DFT results

(11$\bar{2}$0) GaBAs$_2$ surface (R3m), 3.7 Å thick; GGA-PBE; valence band maximum below the vacuum level: 5.46 eV
InGaSSe, two-dimensional crystal; GGA-PBEsol (remark: doubtful); CBM depth below vacuum: 4.45 eV
NaAgCl$_2$ (Pmmn); GGA-PBEsol; ΔH$_f$: -1.13 eV atom⁻¹
Hf5CN4 (I4/m), neutral H interstitial, 30-atom cell, from the pure elements; GGA-PBEsol (remark: doubtful: it includes the strain energy of another functional's geometry); ΔE$_f$: 1.31 eV
LuZrPtAu$_3$ (Cm); GGA-PBE; calculated density: 15.10 g cm⁻³; mean nearest-neighbor separation: 2.863 Å; length of lattice vector a: 9.556 Å; lattice constant b: 3.588 Å; cell length c: 7.275 Å; β (conventional cell): 111.9 °
(010) MgPbS$_2$ surface (Pmmn), 8.5 Å thick; GGA-PBE (remark: doubtful: it includes the strain energy of another functional's geometry); surface energy: 0.25 J/m²
boehmite (HAlO$_2$) (Cmc2$_1$), two-dimensional crystal, N = 2 layers; HSE06@PBE; theoretical minimum direct band gap: 6.055 eV
Mg$_2$ZnSi$_3$N$_6$ (Cm); PBE+D3(BJ); conduction-band effective mass: 0.27 m0